Computed values

| compound | space group | theory | remark | E_mix (ref. Cd2SnSe4 and Cd2SnS4, both I-42m) [meV/atom] |
|---|---|---|---|---|
| Cd2SnSe2S2 | Fmm2, orthorhombic | DFT-HSE06 | doubtful: it includes the strain energy of another functional's geometry | 1.403 |